Computed values

With ωB97M-V/C-PCM//B3LYP-D4, we obtain for the aqueous cleavage of the Ga-O bond of Ga(OH)2(H2O)-OZn(OH)(H2O)2 (a cluster model of an oxide of In, Ga, Zn or Sn, such as IGZO or ITO) by water (3 extra explicit H2O, pure water, hydrolysis reaction) (remark: this method missed its lab check; the change with temperature is unreliable; the metal has fewer neighbors than in many solids, so may react far more easily than its film; the metal may hold too few waters; ωB97M-V's barriers on metals are below measured ones; forms with a further bridge, which can be much lower, were left out) a log10 of the Eyring rate constant per bond (s⁻¹) in pure water at 80 °C of 8.0 and a log10 of the Eyring rate constant per bond (s⁻¹) in pure water at 160 °C of 7.8.
With r²SCAN-D4/SMD//B3LYP-D4, we obtain for H$_3$PO$_4$ attack on a WO$_2$(OH)-OWO$_2$OH cluster representing WO$_3$ with W–O bond rupture in aqueous medium (microsolvated with 1 extra explicit H₂O, c(etchant) = 1 mol L⁻¹, new group adds to the metal first) (remark: this method missed its lab check; the change with temperature is unreliable; the metal has fewer neighbors than in many solids, so may react far more easily than its film; the metal may hold too few waters; ωB97M-V's barriers on metals are below measured ones; forms with a further bridge, which can be much lower, were left out) a per-bond log10 TST rate (rate in s⁻¹) for 1 M etchant at T = 80 °C of 7.6 and a per-bond log10 TST rate (rate in s⁻¹) for 1 M etchant at T = 160 °C of 8.7.
With LC-ωPBE-D3(BJ)/SMD//B3LYP-D4, we obtain for HF attack on a SiF$_3$-OSiH$_3$ cluster representing SiO$_2$ with Si–O bond rupture in aqueous medium (no further explicit solvent waters, etchant at 1 M, associative pathway) (remark: this method missed its lab check; the change with temperature is unreliable) a per-bond log10 TST rate (rate in s⁻¹) for 1 M etchant at T = 80 °C of -3.2.
Calculations on the aqueous cleavage of the Si-H bond of SiH-H on an edge of a ten-atom cage cut from silicon and capped with H, as on a (100) face (a cluster model of silicon) by water (helped by H3PO4) (adduct-free direct pathway, 1 M etchant, 3 added explicit waters) with LC-ωPBE-D3(BJ)/SMD//B3LYP-D4 (remark: this method missed its lab check; the change with temperature is unreliable) yield a per-bond log10 TST rate (rate in s⁻¹) for 1 M etchant at T = 80 °C of -8.7 and a per-bond log10 TST rate (rate in s⁻¹) for 1 M etchant at T = 160 °C of -6.7.
Calculations on the wet-etch step in which aqueous OH⁻ and N(CH$_3$)$_4$⁺ together break the Ge-Si bond of the SiGe model Ge(OH)$_3$-SiH$_3$ (3 more waters included explicitly, 1 mol dm⁻³ etchant with its components already associated, proceeds associatively) with ωB97M-V/C-PCM//B3LYP-D4 (remark: this method missed its lab check; the change with temperature is unreliable; ωB97M-V's barriers for Ge and SiGe are far above those from measured etch rates) yield a decadic logarithm of the Eyring–Polanyi rate per bond in s⁻¹ at 80 °C with the pre-formed etchant complex at 1 mol dm⁻³ of 0.7.
With ωB97M-V/C-PCM//B3LYP-D4, we obtain for acid hydrolysis of the Si-C bond of SiF$_3$-CH$_2$Cl by H$_3$O⁺ in water (cluster model of an as-deposited or plasma-treated low-k film) (plus 3 explicit H2O, etchant conc. 1 M, proceeding associatively) (remark: this method missed its lab check; the change with temperature is unreliable; probably too high, as the hydronium must stay beside the bond) a per-bond log10 TST rate (rate in s⁻¹) for 1 M etchant at T = 80 °C of -17.6 and a per-bond log10 TST rate (rate in s⁻¹) for 1 M etchant at T = 160 °C of -14.0.
With ωB97M-V/C-PCM//B3LYP-D4, we obtain for OH⁻ cleavage of Si-C in SiF$_3$-CH$_2$Cl(aq), a cluster model of a low-κ film as made or after plasma (plus 3 explicit H2O, etchant conc. 1 M, proceeding associatively) (remark: this method missed its lab check; the change with temperature is unreliable) a per-bond log10 TST rate (rate in s⁻¹) for 1 M etchant at T = 80 °C of -5.0.
Calculations on Si-C bond cleavage of the SiF$_3$-C$_2$H$_5$ cluster by F⁻ in aqueous solution (pristine or plasma-exposed low-k film model) (plus 3 explicit H2O, etchant conc. 1 M, proceeding associatively) with DLPNO-CCSD(T)/CBS//B3LYP-D4 plus ωB97M-V/SMD solvation (remark: this method missed its lab check; the change with temperature is unreliable) yield a per-bond log10 TST rate (rate in s⁻¹) for 1 M etchant at T = 80 °C of -8.7.
Calculations on Si-N bond breaking in silicon nitride (modeled by the cluster Si(OH)₃-NHSi(OH)₃) by an aqueous etchant of HF plus H₃PO₄ (1 M pre-complexed etchant, +3 explicit H2O, associative route) with PBE0-D3(BJ)/SMD//B3LYP-D4 (remark: this method missed its lab check; the change with temperature is unreliable; rough, as its top isn't a saddle; ωB97M-V's Si-N barriers are far below those from measured etch rates) yield a decadic logarithm of the Eyring–Polanyi rate per bond in s⁻¹ at 80 °C with the pre-formed etchant complex at 1 mol dm⁻³ of 7.3 and a decadic logarithm of the Eyring–Polanyi rate per bond in s⁻¹ at 160 °C with the pre-formed etchant complex at 1 mol dm⁻³ of 6.1.
Calculations on the aqueous cleavage of the Si-H bond of Si(SiH3)(SnH3)(OH)-H (a cluster model of SiGeSn) by F⁻ (3 further explicit waters, etchant at 1 mol/L, associative path) with ωB97M-V/C-PCM//B3LYP-D4 (remark: this method missed its lab check; the change with temperature is unreliable) yield a per-bond log10 TST rate (rate in s⁻¹) for 1 M etchant at T = 80 °C of -0.6.
Calculations on the aqueous cleavage of the Si-O bond of SiF3-OSi(OH)3 (a cluster model of SiO2) by acid hydrolysis with H3O⁺ (4 further explicit waters, etchant at 1 mol/L, associative path) with ωB97M-V/C-PCM//B3LYP-D4 (remark: this method missed its lab check; the change with temperature is unreliable; probably too high, as the hydronium must stay beside the bond) yield a per-bond log10 TST rate (rate in s⁻¹) for 1 M etchant at T = 80 °C of 1.0 and a per-bond log10 TST rate (rate in s⁻¹) for 1 M etchant at T = 160 °C of 1.0.
Calculations on the breaking of the Si-N bond by F⁻(aq) in silicon nitride modeled as the cluster Si(NH$_2$)$_2$(OH)-NHSiH$_3$ (1 explicit waters beyond the reactants, c(etchant) = 1 mol/L, associative) with ωB97M-V/C-PCM//B3LYP-D4 (remark: this method missed its lab check; the change with temperature is unreliable; with so few waters the barrier may be far off; ωB97M-V's Si-N barriers are far below those from measured etch rates) yield a per-bond log10 TST rate (rate in s⁻¹) for 1 M etchant at T = 80 °C of 3.2.
With ωB97M-V/C-PCM//B3LYP-D4, we obtain for H$_3$PO$_4$ attack on a Ti(OH)$_3$-OTi(OH)$_3$ cluster representing TiO$_2$ with Ti–O bond rupture in aqueous medium (no additional explicit waters, 1 M etchant, path with the incoming group binding the metal first) (remark: this method missed its lab check; the change with temperature is unreliable; the metal has fewer neighbors than in many solids, so may react far more easily than its film; the metal may hold too few waters; ωB97M-V's barriers on metals are below measured ones; forms with a further bridge, which can be much lower, were left out) a per-bond log10 TST rate (rate in s⁻¹) for 1 M etchant at T = 80 °C of 4.7 and a per-bond log10 TST rate (rate in s⁻¹) for 1 M etchant at T = 160 °C of 6.0.
With LC-ωPBE-D3(BJ)/SMD//B3LYP-D4, we obtain for H$_2$O$_2$-mediated oxidation of the Ge–Ge bond of GeH(GeH$_3$)(SiH$_3$)-GeH$_3$ (a molecular model of SiGe) in water (oxidation in a single elementary step, 1 molar etchant, 3 more waters included explicitly) (remark: this method missed its lab check; ωB97M-V's barriers for Ge and SiGe are far above those from measured etch rates) a per-bond log10 TST rate (rate in s⁻¹) for 1 M etchant at T = 25 °C of -21.8.
With DLPNO-CCSD(T)/CBS//B3LYP-D4 plus ωB97M-V/SMD solvation, we obtain for aqueous Si-Ge scission with F⁻ as the etching species (Si(GeH$_3$)(OH)$_2$-GeH$_3$ cluster for SiGe) (no further explicit solvent waters, etchant at 1 M, associative pathway) (remark: this method missed its lab check; the change with temperature is unreliable; with so few waters the barrier may be far off; ωB97M-V's barriers for Ge and SiGe are far above those from measured etch rates) a per-bond log10 TST rate (rate in s⁻¹) for 1 M etchant at T = 80 °C of 9.5.
With ωB97M-V/C-PCM//B3LYP-D4, we obtain for HCl attack on an Al(OH)$_2$(H$_2$O)-AsH$_2$ cluster representing AlAs with Al–As bond rupture in aqueous medium (3 additional explicit water molecules, 1 M preassociated etchant, direct pathway without adduct formation) (remark: this method missed its lab check; the change with temperature is unreliable; the metal has fewer neighbors than in many solids, so may react far more easily than its film; the metal may hold too few waters; ωB97M-V's barriers on metals are below measured ones) a decadic logarithm of the Eyring–Polanyi rate per bond in s⁻¹ at 80 °C with the pre-formed etchant complex at 1 mol dm⁻³ of 3.0.
With PBE0-D3(BJ)/SMD//B3LYP-D4, we obtain for H$_2$O$_2$/HF oxidation of the Ge-Ge bond in GeH(GeH$_3$)$_2$-GeH$_3$, a cluster model of germanium, in water (one-step oxidation mechanism, with 3 additional explicit waters, etchant as a preformed complex at 1 M) (remark: this method missed its lab check; the change with temperature is unreliable; B3LYP-D4 and ωB97M-V disagree, so the saddle may be misplaced; ωB97M-V's barriers for Ge and SiGe are far above those from measured etch rates) a decadic logarithm of the Eyring–Polanyi rate per bond in s⁻¹ at 80 °C with the pre-formed etchant complex at 1 mol dm⁻³ of -8.7.
Calculations on the aqueous SiF$_3$-OSi(NH$_2$)$_3$ + H$_3$PO$_4$ reaction (Si–O cleavage, silicon oxynitride cluster model) (plus 3 explicit H2O, etchant conc. 1 M, proceeding associatively) with r²SCAN-D4/SMD//B3LYP-D4 (remark: this method missed its lab check; the change with temperature is unreliable) yield a per-bond log10 TST rate (rate in s⁻¹) for 1 M etchant at T = 80 °C of 8.9 and a per-bond log10 TST rate (rate in s⁻¹) for 1 M etchant at T = 160 °C of 10.0.
With LC-ωPBE-D3(BJ)/SMD//B3LYP-D4, we obtain for H$_3$PO$_4$ attack on a Sn(OH)$_3$-OSn(OH)$_3$ cluster representing SnO$_2$ with Sn–O bond rupture in aqueous medium (extra explicit waters: 6, etchant: 1 M, path: new group binds to the metal first) (remark: this method missed its lab check; the change with temperature is unreliable; the metal has fewer neighbors than in many solids, so may react far more easily than its film; the metal may hold too few waters; ωB97M-V's barriers on metals are below measured ones; forms with a further bridge, which can be much lower, were left out) a per-bond log10 TST rate (rate in s⁻¹) for 1 M etchant at T = 80 °C of 2.6 and a per-bond log10 TST rate (rate in s⁻¹) for 1 M etchant at T = 160 °C of 4.6.
With LC-ωPBE-D3(BJ)/SMD//B3LYP-D4, we obtain for the aqueous cleavage of the Si-N bond of Si(NHSiH$_3$)$_3$-NH$_2$ (a cluster model of silicon nitride) by the HO$_2$⁻ anion with its O-O bond intact (plus 3 explicit H2O, etchant conc. 1 M, proceeding associatively) (remark: this method missed its lab check; the change with temperature is unreliable; ωB97M-V's Si-N barriers are far below those from measured etch rates) a per-bond log10 TST rate (rate in s⁻¹) for 1 M etchant at T = 80 °C of 4.4.
With ωB97M-V/C-PCM//B3LYP-D4, we obtain for aqueous H$_3$PO$_4$ cleavage of the Si-O bond of Si(CH$_3$)$_2$-O in the ring cluster Si(CH$_3$)$_2$O(SiH$_2$O)$_2$ (model of a low-k organosilicate dielectric) (adduct-free direct pathway, 1 M etchant, 3 added explicit waters) (remark: this method missed its lab check; the change with temperature is unreliable) a per-bond log10 TST rate (rate in s⁻¹) for 1 M etchant at T = 80 °C of -5.1 and a per-bond log10 TST rate (rate in s⁻¹) for 1 M etchant at T = 160 °C of -3.7.
Calculations on the breaking of the Si-N bond by F⁻(aq) in silicon nitride modeled as the cluster Si(OH)$_3$-NHSiH$_3$ (plus 4 explicit H2O, etchant conc. 1 M, proceeding associatively) with LC-ωPBE-D3(BJ)/SMD//B3LYP-D4 (remark: this method missed its lab check; the change with temperature is unreliable; ωB97M-V's Si-N barriers are far below those from measured etch rates) yield a per-bond log10 TST rate (rate in s⁻¹) for 1 M etchant at T = 80 °C of 1.9.
With LC-ωPBE-D3(BJ)/SMD//B3LYP-D4, we obtain for the aqueous oxidation of the Ge-Si bond of GeH2(OH)-SiH3 (a cluster model of SiGe) by H2O2 with F⁻ (3 further explicit waters, etchant at 1 mol/L, its parts already together, multistep oxidation) (remark: this method missed its lab check; the change with temperature is unreliable; ωB97M-V's barriers for Ge and SiGe are far above those from measured etch rates) a decadic logarithm of the Eyring–Polanyi rate per bond in s⁻¹ at 80 °C with the pre-formed etchant complex at 1 mol dm⁻³ of -3.9.
With r²SCAN-D4/SMD//B3LYP-D4, we obtain for NH$_3$-mediated Si–Ge bond hydrolysis in Si(GeH$_3$)$_2$(OH)–GeH$_3$ (SiGe cluster model) in water (adduct-free direct pathway, 1 M etchant, 3 added explicit waters) (remark: this method missed its lab check; the change with temperature is unreliable; ωB97M-V's barriers for Ge and SiGe are far above those from measured etch rates) a per-bond log10 TST rate (rate in s⁻¹) for 1 M etchant at T = 80 °C of 4.7.
Calculations on the aqueous cleavage of the In-O bond of In(OH)2(H2O)-OSn(OH)3 (a cluster model of an oxide of In, Ga, Zn or Sn, such as IGZO or ITO) by OH⁻ (3 further explicit waters, etchant at 1 mol/L, hydrolysis) with r²SCAN-D4/SMD//B3LYP-D4 (remark: this method missed its lab check; the change with temperature is unreliable; the metal has fewer neighbors than in many solids, so may react far more easily than its film; the metal may hold too few waters; ωB97M-V's barriers on metals are below measured ones; forms with a further bridge, which can be much lower, were left out) yield a per-bond log10 TST rate (rate in s⁻¹) for 1 M etchant at T = 80 °C of 7.3.
Calculations on the aqueous cleavage of the Si-N bond of Si(NH2)2(OH)-NHSiH3 (a cluster model of silicon nitride) by water (1 further explicit water, in pure water, associative path) with LC-ωPBE-D3(BJ)/SMD//B3LYP-D4 (remark: this method missed its lab check; the change with temperature is unreliable; ωB97M-V's Si-N barriers are far below those from measured etch rates) yield a log10 of the Eyring rate constant per bond (s⁻¹) in pure water at 80 °C of 1.0 and a log10 of the Eyring rate constant per bond (s⁻¹) in pure water at 160 °C of 1.7.
Calculations on Al-Sb bond oxidation in an aqueous medium with H₂O₂ as the oxidizing agent (AlSb represented by an AlCl₂(H₂O)-SbH₂ cluster) (1 M etchant, +3 explicit H2O, multi-step oxidation) with LC-ωPBE-D3(BJ)/SMD//B3LYP-D4 (remark: this method missed its lab check; the change with temperature is unreliable; the metal has fewer neighbors than in many solids, so may react far more easily than its film; the metal may hold too few waters; ωB97M-V's barriers on metals are below measured ones) yield a per-bond log10 TST rate (rate in s⁻¹) for 1 M etchant at T = 80 °C of 2.6.
With r²SCAN-D4/SMD//B3LYP-D4, we obtain for the aqueous cleavage of the Si-H bond of SiH(NH2)2-H (a cluster model of hydrogen-rich nitride or polysilazane) by water (neat H₂O, associative path, 3 added explicit H₂O) (remark: this method missed its lab check; the change with temperature is unreliable; another path, with a much lower barrier, may be taken instead) a log10 of the Eyring rate constant per bond (s⁻¹) in pure water at 80 °C of 2.7 and a log10 of the Eyring rate constant per bond (s⁻¹) in pure water at 160 °C of 3.6.
Calculations on Si–Si bond cleavage by water in the Si cluster model SiF$_3$-Si(OH)$_3$ in the aqueous phase (neat H₂O, associative path, 3 added explicit H₂O) with PBE0-D3(BJ)/SMD//B3LYP-D4 (remark: this method missed its lab check; the change with temperature is unreliable) yield a log10 of the Eyring rate constant per bond (s⁻¹) in pure water at 80 °C of -1.9 and a log10 of the Eyring rate constant per bond (s⁻¹) in pure water at 160 °C of -0.9.
Calculations on NH$_2$O⁻ attack on a Si(OH)$_3$-GeH$_3$ cluster representing SiGe with Si–Ge bond rupture in aqueous medium (plus 3 explicit H2O, etchant conc. 1 M, proceeding associatively) with LC-ωPBE-D3(BJ)/SMD//B3LYP-D4 (remark: this method missed its lab check; the change with temperature is unreliable; ωB97M-V's barriers for Ge and SiGe are far above those from measured etch rates) yield a per-bond log10 TST rate (rate in s⁻¹) for 1 M etchant at T = 80 °C of 5.9.
Calculations on the aqueous cleavage of the Si-N bond of SiF3-NHSiH3 (a cluster model of silicon nitride) by OH⁻ (2 further explicit waters, etchant at 1 mol/L, associative path) with ωB97M-V/C-PCM//B3LYP-D4 (remark: this method missed its lab check; the change with temperature is unreliable; ωB97M-V's Si-N barriers are far below those from measured etch rates) yield a per-bond log10 TST rate (rate in s⁻¹) for 1 M etchant at T = 80 °C of 3.3.
With ωB97M-V/C-PCM//B3LYP-D4, we obtain for the aqueous cleavage of the Ti-N bond of Ti(NH2)3-NHTi(NH2)3 (a cluster model of a nitrogen-rich nitride of Ti) by HF with H3O⁺ (extra explicit H2O: 3, etchant: 1 mol/L, preassociated, pathway: metal binds incoming ligand first) (remark: this method missed its lab check; the change with temperature is unreliable; the metal has fewer neighbors than in many solids, so may react far more easily than its film; the metal may hold too few waters; ωB97M-V's barriers on metals are below measured ones; forms with a further bridge, which can be much lower, were left out) a decadic logarithm of the Eyring–Polanyi rate per bond in s⁻¹ at 80 °C with the pre-formed etchant complex at 1 mol dm⁻³ of 5.1.